According to r2SCAN, a freestanding 1.68-nm-thick (100)-oriented thin film of platinum silicide (Pnma) ([010] transport at 300 K, 24 atomic layers, two Si-terminated surfaces with an as-cut outer Si–Pt interlayer distance of 0.96 Å) (remark: not checked against measurements) has a ballistic conductance per width of 7.51 G₀/nm, a ballistic conductance per cross-sectional area of 0.345 ×10¹⁵ S/m², a ratio to the bulk's ballistic conductance per area of 0.805 and a ratio to the bulk's conductivity (at the same constant relaxation time) of 0.682.

At the r2SCAN level, a freestanding 1.3-nm-thick (0001)-oriented thin film of tantalum mononitride (P6̄m2) (thickness 9 atomic layers, two Ta-terminated surfaces, plus an ordered top-side O adlayer, areal density 6.7 at./nm², T = 300 K, I ∥ [11̄00]) (remark: not checked against measurements; a slightly lower magnetic state may exist) shows a ballistic conductance per width (Fermi level shifted by -0.2 eV) of 8.64 G₀/nm, a ballistic conductance per width (Fermi level shifted by -0.1 eV) of 8.53 G₀/nm, a ballistic conductance per width (Fermi level shifted by +0.1 eV) of 6.55 G₀/nm and a ballistic conductance per width (Fermi level shifted by +0.2 eV) of 5.40 G₀/nm.

At the PBEsol on rescaled r2SCAN geometries level, a freestanding 0.43-nm-thick (101̄0)-oriented thin film of intermetallic Cu₂Al₃ (P3̄m1) (4-atomic-layer slab, Al termination on both surfaces, 300 K, current ∥ [0001]) (remark: not checked against measurements) shows a ballistic conductance per width of 4.41 G₀/nm, a ballistic conductance per cross-sectional area of 0.803 ×10¹⁵ S/m², a ratio to the bulk's ballistic conductance per area of 1.40 and a ratio to the bulk's conductivity (at the same constant relaxation time) of 1.48.

At the PBEsol on rescaled r2SCAN geometries level, a freestanding 0.67-nm-thick (101̄1)-oriented thin film of titanium (P6₃/mmc) (thickness 6 atomic layers, two Ti-terminated surfaces, each cut 0.37 Å above the underlying layer, T = 300 K, I ∥ [112̄3̄]) (remark: not checked against measurements; functionals differ widely on its moments) shows a ballistic conductance per width of 3.77 G₀/nm, a ballistic conductance per cross-sectional area of 0.441 ×10¹⁵ S/m², a ratio to the bulk's ballistic conductance per area of 0.619, a ratio to the bulk's conductivity (at the same constant relaxation time) of 0.230 and a share of the ballistic conductance in the better-conducting spin channel of 50 %.

At the RPBE on rescaled r2SCAN geometries level, a freestanding 2.95-nm-thick (001)-oriented thin film of niobium arsenide (I4₁md) (20-atomic-layer asymmetric slab, ordered F adsorption on the Nb-terminated top side at 8.3 × 10¹⁴ atoms/cm², 300 K, conduction along the high-conductance in-plane <100> axis) (remark: not checked against measurements) shows a ballistic conductance per width of 8.76 G₀/nm, a ballistic conductance per cross-sectional area of 0.229 ×10¹⁵ S/m², a ratio to the bulk's ballistic conductance per area of 4.28, a ratio to the bulk's conductivity (at the same constant relaxation time) of 3.41 and a ratio to the clean film's ballistic conductance (along the same crystal direction) of 1.22.

At the PBEsol on rescaled r2SCAN geometries level, a freestanding 0.63-nm-thick (100)-oriented thin film of intermetallic Cu₃Al (Pmmn) (a shorter than b, 3 atomic layers, 300 K, current along [010]) (remark: not checked against measurements) shows a ballistic conductance per width (Fermi level shifted by -0.2 eV) of 8.89 G₀/nm, a ballistic conductance per width (Fermi level shifted by -0.1 eV) of 9.11 G₀/nm, a ballistic conductance per width (Fermi level shifted by +0.1 eV) of 9.11 G₀/nm and a ballistic conductance per width (Fermi level shifted by +0.2 eV) of 9.03 G₀/nm.

At the PBEsol + non-self-consistent spin-orbit coupling on rescaled r2SCAN geometries level, a freestanding 1.93-nm-thick (111)-oriented thin film of tantalum monocarbide (Fm3̄m) (15-atomic-layer slab, Ta termination on both surfaces, 300 K, current ∥ [101̄]) (remark: not checked against measurements) shows a ballistic conductance per width (Fermi level shifted by -0.2 eV) of 13.9 G₀/nm, a ballistic conductance per width (Fermi level shifted by -0.1 eV) of 14.4 G₀/nm, a ballistic conductance per width (Fermi level shifted by +0.1 eV) of 12.5 G₀/nm and a ballistic conductance per width (Fermi level shifted by +0.2 eV) of 13.4 G₀/nm.

At the r2SCAN level, a freestanding 0.23-nm-thick (100)-oriented thin film of hafnium mononitride (Fm3̄m) (1 monolayer, 300 K, transport along [001]) (remark: not checked against measurements; magnetic here, unlike the bulk, perhaps spuriously; functionals differ widely on its moments; another spin state competes) shows a ballistic conductance per width (Fermi level shifted by -0.2 eV) of 1.62 G₀/nm, a ballistic conductance per width (Fermi level shifted by -0.1 eV) of 1.60 G₀/nm, a ballistic conductance per width (Fermi level shifted by +0.1 eV) of 1.80 G₀/nm and a ballistic conductance per width (Fermi level shifted by +0.2 eV) of 2.22 G₀/nm.

According to r2SCAN, a freestanding 1.14-nm-thick (001)-oriented thin film of tantalum phosphide (I4₁md) (8-atomic-layer asymmetric slab, ordered O adsorption on the Ta-terminated top side at 9 × 10¹⁴ atoms/cm², 300 K, conduction along the high-conductance in-plane <100> axis) (remark: not checked against measurements) has a ballistic conductance per width (Fermi level shifted by -0.2 eV) of 5.38 G₀/nm, a ballistic conductance per width (Fermi level shifted by -0.1 eV) of 4.92 G₀/nm, a ballistic conductance per width (Fermi level shifted by +0.1 eV) of 3.73 G₀/nm and a ballistic conductance per width (Fermi level shifted by +0.2 eV) of 3.56 G₀/nm.

At the RPBE on rescaled r2SCAN geometries level, a free-standing 0.93 nm thick (010) film of RhSi (Pnma) (6 atomic layers, 300 K, current along [100]) (remark: not checked against measurements) shows a ballistic conductance per width (Fermi level shifted by -0.2 eV) of 2.67 G₀/nm, a ballistic conductance per width (Fermi level shifted by -0.1 eV) of 2.70 G₀/nm, a ballistic conductance per width (Fermi level shifted by +0.1 eV) of 3.23 G₀/nm and a ballistic conductance per width (Fermi level shifted by +0.2 eV) of 3.63 G₀/nm.

At the RPBE on rescaled r2SCAN geometries level, a free-standing 1.18 nm thick (001) film of W2N (I41/amd) (18 atomic layers, both faces W-terminated and cut 0.14 Å above the next N layer, 300 K, current along the less conductive in-plane <100> axis) (remark: not checked against measurements) shows a ballistic conductance per width (Fermi level shifted by -0.2 eV) of 9.20 G₀/nm, a ballistic conductance per width (Fermi level shifted by -0.1 eV) of 9.16 G₀/nm, a ballistic conductance per width (Fermi level shifted by +0.1 eV) of 8.09 G₀/nm and a ballistic conductance per width (Fermi level shifted by +0.2 eV) of 7.85 G₀/nm.

At the PBEsol + non-self-consistent spin-orbit coupling on rescaled r2SCAN geometries level, a free-standing 0.65 nm thick (0001) film of Os (P63/mmc) (3 atomic layers, with 7.7 O atoms/nm² adsorbed in an ordered layer on the top face, 300 K, current along [11-20]) (remark: not checked against measurements) shows a ballistic conductance per width (Fermi level shifted by -0.2 eV) of 7.40 G₀/nm, a ballistic conductance per width (Fermi level shifted by -0.1 eV) of 7.13 G₀/nm, a ballistic conductance per width (Fermi level shifted by +0.1 eV) of 7.81 G₀/nm and a ballistic conductance per width (Fermi level shifted by +0.2 eV) of 7.21 G₀/nm.

At the PBEsol + non-self-consistent spin-orbit coupling on rescaled r2SCAN geometries level, a freestanding 1.82-nm-thick (111)-oriented thin film of niobium metal (Im3̄m) (19 atomic layers thick, [101̄] transport direction, T = 300 K) (remark: not checked against measurements; functionals differ widely on its moments) shows a ballistic conductance per width (Fermi level shifted by -0.2 eV) of 20.0 G₀/nm, a ballistic conductance per width (Fermi level shifted by -0.1 eV) of 17.0 G₀/nm, a ballistic conductance per width (Fermi level shifted by +0.1 eV) of 14.2 G₀/nm and a ballistic conductance per width (Fermi level shifted by +0.2 eV) of 13.0 G₀/nm.

At the r2SCAN level, a freestanding 1.75-nm-thick (112)-oriented thin film of niobium phosphide (I4₁md) (16 atomic layers thick, inequivalent surfaces, Nb termination on top, current in the [11̄0] direction at 300 K) (remark: not checked against measurements; magnetic here, unlike the bulk, perhaps spuriously; functionals differ widely on its moments) shows a ballistic conductance per width of 2.81 G₀/nm, a ballistic conductance per cross-sectional area of 0.124 ×10¹⁵ S/m², a ratio to the bulk's ballistic conductance per area of 1.88, a ratio to the bulk's conductivity (at the same constant relaxation time) of 0.543 and a share of the ballistic conductance in the majority spin channel of 61 %.

At the PBEsol on rescaled r2SCAN geometries level, a freestanding 1.07-nm-thick (111)-oriented thin film of intermetallic ScAl (Pm3̄m) (11-atomic-layer slab, Al termination on both surfaces, 300 K, current ∥ [12̄1]) (remark: not checked against measurements) shows a ballistic conductance per width (Fermi level shifted by -0.2 eV) of 3.78 G₀/nm, a ballistic conductance per width (Fermi level shifted by -0.1 eV) of 3.76 G₀/nm, a ballistic conductance per width (Fermi level shifted by +0.1 eV) of 3.86 G₀/nm and a ballistic conductance per width (Fermi level shifted by +0.2 eV) of 1.82 G₀/nm.

At the r2SCAN level, a free-standing 1.84 nm thick (001) film of PdSi (Pnma) (24 atomic layers, both faces Si-terminated and cut 0.73 Å above the next Pd layer, 300 K, current along [010]) (remark: not checked against measurements) shows a ballistic conductance per width of 11.2 G₀/nm, a ballistic conductance per cross-sectional area of 0.473 ×10¹⁵ S/m², a ratio to the bulk's ballistic conductance per area of 0.962 and a ratio to the bulk's conductivity (at the same constant relaxation time) of 0.785.